DFT results

Ge(100)-(2×1) with one OH–H pair on every dimer, OH all on the same side of the row, recoil ejection of H from the surface, H atom 0.66 Å below the topmost atom, with 1 H-Ge bond to the surface, 3.303 eV recoil along the outward surface normal, 1.28 nm² cell, 0 K, single trajectory
functional: r2SCAN molecular dynamics
normal kinetic energy of the H atom at 2.27 fs: 2.29 eV
normal kinetic energy of the H atom at 5.27 fs: 1.01 eV
normal kinetic energy of the H atom at 9.77 fs: 0.45 eV
normal kinetic energy of the H atom at 16.11 fs: 0.22 eV